| formula | system | functional | remark | result |
|---|---|---|---|---|
| Ga(NMe2)3 adsorbed on hydroxylated α-Al2O3(0001), with 15.3 bridging OH per nm² | molecular adsorption, coverage 0.73 nm⁻² | r²SCAN+rVV10 | - | E_def(surface) 0.71 eV; deformation energy of the adsorbate 1.14 eV; adsorbate-surface interaction energy relative to the deformed fragments -3.45 eV; nonlocal correlation contribution to the adsorption energy (dispersion) -0.77 eV |
| the aqueous cleavage of the Ga-O bond of Ga(OH)F(H2O)-OGa(OH)2(H2O) (a cluster model of Ga2O3) by HF with H3O⁺ | 3 further explicit waters, etchant at 1 mol/L, its parts already together, a path on which the metal first binds the new group | ωB97M-V/SMD//B3LYP-D4 | this method missed its lab check; the metal has fewer neighbors than in many solids, so may react far more easily than its film; the metal may hold too few waters; ωB97M-V's barriers on metals are below measured ones; forms with a further bridge, which can be much lower, were left out | gas-phase electronic contribution to ΔG‡ at 25 °C 138.5 kJ/mol; continuum solvation contribution to the Gibbs energy of activation at 25 °C -92.2 kJ/mol; ZPE part of the Gibbs barrier (25 °C) -4.0 kJ/mol; thermal enthalpy contribution to the Gibbs free energy of activation at 25 °C -4.1 kJ/mol; entropic contribution (−TΔS‡) to the Gibbs free energy of activation at 25 °C 8.9 kJ/mol |